Computed values

[r²SCAN+rVV10] (2×1)-reconstructed Si(100) surface with each dimer atom capped by a single F, etch step (*Si)2CF2 + HF(g) → (*Si)CHF2 + *SiF (HF breaking the C-Si back bond; once the site has reacted with 1 F2; C in place of the reacting Si atom), periodic slab with a lateral area of 1.18 nm² (remark: its k-points omit Γ, so the gap may be too wide): highest occupied level of the slab (before the step, relative to vacuum) = -6.80 eV, lowest unoccupied level of the slab (before the step, relative to vacuum) = -5.35 eV
[r²SCAN+rVV10] F/α-cristobalite SiO2(101) at a coverage of 4.9 nm⁻², etch step (*O)3SiF + HF(g) + H2O(g) → (*O)2SiF2 + *OH + H2O(g) (HF breaking the Si-O back bond, with H2O as the proton's relay), periodic slab with a lateral area of 1.63 nm²: highest occupied level of the slab (before the step, relative to vacuum) = -9.39 eV, lowest unoccupied level of the slab (before the step, relative to vacuum) = -2.33 eV, highest occupied level of the slab (after the step, with any gaseous product gone, relative to vacuum) = -9.18 eV, lowest unoccupied level of the slab (after the step, with any gaseous product gone, relative to vacuum) = -2.15 eV
[r²SCAN+rVV10] aminated monoclinic HfO2(001), with 3.8 bridging NH2 and 3.8 bridging OH per nm², after replacing 1.9 NH2 per nm² by Br, lateral cell area of 1.05 nm² (remark: a rebuilt layer, which a real surface needn't reach; the starting surface has a lower form): highest occupied level of the slab (relative to vacuum) = -6.37 eV, lowest unoccupied level of the slab (relative to vacuum) = -2.17 eV
[r²SCAN+rVV10] (0001) face of beta-Si3N4 carrying 6.0 NH2 and 6.0 NH groups per square nanometer, etch step (*N)2(*NH)SiF + H2O(g) → (*N)2SiF(OH)···*NH2 (H2O adding across the Si-N back bond (to *NH); biaxially strained by -4%), periodic slab with a lateral area of 1.38 nm²: highest occupied level of the slab (before the step, relative to vacuum) = -4.30 eV, lowest unoccupied level of the slab (before the step, relative to vacuum) = -0.59 eV, change in the cell's outward dipole (at the transition state, from the surface before the step) = -0.03 e Å